DFT results

otherwise H-passivated Si(001)-2×1 surface, reaction GeH3* + H* → GeH2* + H2(g) (elimination from an adsorbed fragment; the group's H leaves with the other site's H, and its Ge atom bonds to that site) at the two atoms of one dimer (Si-GeH3 and Si-H), 2.36 nm² surface cell by HSE06-D3(BJ)//r²SCAN+rVV10 with a CCSD(T) cluster correction (remark: not checked against measurements; a lower path may exist; the saddle may be that of another motion) -> activation energy 2.96 eV, activation energy of the reverse reaction starting from the adsorbed products 1.63 eV
SiBr2I adspecies on the Si termination of C54 TiSi2(111) by optB88-vdW//rev-vdW-DF2 (remark: the same calculation in rev-vdW-DF2 missed its lab check) -> formation energy with HBr(g), SiH4(g), HI(g) and H2(g) as reference species -3.48 eV
amorphous multicomponent oxide with In, Ga and Zn cations in a mole ratio of 5:1:3, O atom (bonded to 1 In and 3 Zn; 2.54 Å from the defect) at interstitial H (charge -1; as H on metal; nearest metals Zn at 1.7 Å, In at 1.7 Å, Zn at 2.5 Å, In at 3.1 Å and In at 3.3 Å) by LAK on r²SCAN geometries (remark: such values missed their lab check; a learned potential made the glass; usually not the lowest form at this charge) -> C_Q(¹⁷O) 2.37 MHz
a shorted capacitor of polar (Pca21) Hf0.5Zr0.5O2 (001) between CoSi2(110) electrodes, 8 cation planes thick, ordered alloy, fluorite-type CoSi2 strained to fit the film, abrupt single-domain model, polarization counted from cubic fluorite, planes counted from the interface that the polarization points away from by r²SCAN+rVV10 (remark: not checked against measurements) -> out-of-plane polar displacement of cations relative to anions in cation layer 2 0.31 Å, out-of-plane polar displacement of cations relative to anions in cation layer 3 0.31 Å, out-of-plane polar displacement of cations relative to anions in cation layer 4 0.32 Å, out-of-plane polar displacement of cations relative to anions in cation layer 5 0.33 Å, out-of-plane polar displacement of cations relative to anions in cation layer 6 0.33 Å, out-of-plane polar displacement of cations relative to anions in cation layer 7 0.32 Å
HfO2/SiO2 on Si(001) (model 2), O atom (bonded to 3 Hf at 2.05 to 2.26 Å; 4.9 Å into the amorphous HfO2 from the SiO2/HfO2 interface nearest the channel's lower face) in a stack by HSE06 ΔSCF (remark: atoms' shifts narrowly missed their lab check; one small model of the interface; includes this model's interface dipole) -> shift in oxygen 1s binding energy from the average for atoms inside the amorphous SiO2 layer atop the channel -2.01 eV
Si(NCO)4 bound to hydroxylated α-Al2O3(0001), areal density of bridging OH 15.3/nm², non-dissociative adsorption, θ = 0.73 nm⁻² by r²SCAN+rVV10 (remark: not checked against measurements) -> adsorption energy (negative if bound) -0.98 eV
amorphous SiO2 surface with an OH density of 4.1 nm⁻², reaction O-H* + HfI4 → O-HfI3* + HI at a full inhibitor layer of bis(dimethylamino)dimethylsilane (bound by SiMe2(NMe2)2 + H* → SiC4H12N* + C2H7N; 2.1 per nm²), at a gas pressure of 10 Pa, in a 1.45 nm² simulation cell by transition-state theory on optB88-vdW//r²SCAN+rVV10 (remark: not checked against measurements; one patch of a glass that a learned potential made; the slab has a lower form; with estimated vibrations) -> Arrhenius activation energy of the reaction from the adsorbed state at 250 °C 0.52 eV, log10 k_fwd (k_fwd in s⁻¹, adsorbed reactant) at 250 °C 8.1, log10 of the reverse rate constant in s⁻¹ at 250 °C 10.3, log10 of the fraction of impinging molecules that react at 250 °C -4.7
single C atom inserted into amorphous Ta4N5, in one cell, at the highest saddle of the easiest endless path, with nearby atoms N 1.45, Ta 2.09, Ta 2.22, Ta 2.25, Ta 2.33 Å away by r²SCAN (remark: a learned potential made the glass) -> Bader charge QB of carbon -0.73 e, approximate partial atomic volume of carbon 7.5 Å3, Δr_max over all host atoms (found for Ta) 0.29 Å
bare W(110) slab, tetrakis(dimethylamido)hafnium adsorbed on a full inhibitor layer of C6H6 (bound by C6H6 → C6H5* + ½ H2; 2.7 per nm²), 1.48 nm² supercell by r²SCAN+rVV10 (remark: not checked against measurements) -> adsorption energy for molecular (undissociated) adsorption, negative if favourable -0.96 eV
dihafnium silicide (Hf2Si) (space group No. 140) by LAK (remark: not checked against measurements) -> specific Sharvin conductance, (001) plane 0.486 ×10¹⁵ S/m², specific Sharvin conductance, (100) plane 0.261 ×10¹⁵ S/m², specific Sharvin conductance, (110) plane 0.254 ×10¹⁵ S/m², specific Sharvin conductance, (101) plane 0.429 ×10¹⁵ S/m², specific Sharvin conductance, (111) plane 0.391 ×10¹⁵ S/m², direction-averaged specific Sharvin conductance 0.354 ×10¹⁵ S/m²
single interstitial Ru atom in a-Ta50C25N25, largest-void insertion with ionic relaxation, mean of the per-site values by r²SCAN (remark: this method missed its lab check; a learned potential made the glass; the glass settled further at some sites; single hops understate the barrier to diffusion) -> lowest single-hop migration barrier 1.99 eV, E_sol at the saddle point of the easiest hop, referenced to bulk Ru 2.37 eV
neutral Co atom interacting with a neutral Rb atom in vacuum, lowest state found, E(AB) − E(A) − E(B) by scalar-relativistic CCSD(T) (remark: not checked against measurements) -> interatomic potential at 1.4 Å 16.58 eV, interatomic potential at 1.5 Å 10.66 eV, interatomic potential at 1.6 Å 7.093 eV, interatomic potential at 1.8 Å 3.099 eV, interatomic potential at 2 Å 1.267 eV, interatomic potential at 2.2 Å 0.343 eV